- ZrCp(NMe2)3 adsorbed on bare NiSi(010), in the setting Pnma, whose b is the shortest axis, non-dissociative adsorption, θ = 0.44 nm⁻²: vdW-DF2 (remark: the thin slab distorts; the surface is metastable, as it has a lower form) shortest bond from adsorbate N to surface Si 2.01 Å
- atomic N adsorbed on β-Si3N4(0001) with 6.0 F and 6.0 NH per nm², coverage of 0.67 nm⁻²: r2SCAN+rVV10 (remark: a bond of the surface opens) shortest bond from adsorbate N to surface Si 1.70 Å, shortest bond from adsorbed N to substrate N 1.34 Å
- NH3 on the bare CoSi2(111) surface, terminated by a complete Si-Co-Si trilayer, non-dissociative adsorption, θ = 0.91 nm⁻²: RPBE shortest bond from adsorbate N to surface Si 2.02 Å
- CH3N adsorbed on Ru/Si-terminated CsCl-type RuSi(110): rev-vdW-DF2 shortest N–Si bond length between adsorbate and surface 1.76 Å, shortest N–Ru bond length between adsorbate and surface 2.11 Å, internal C-H bond length of the adsorbate 1.10 Å, internal C-N bond length of the adsorbate 1.46 Å